According to r²SCAN+rVV10, Ba₂AlSnS₅ (barium aluminum tin sulfide) (Cmc2₁) has a cell volume per atom of 26 Å³/atom.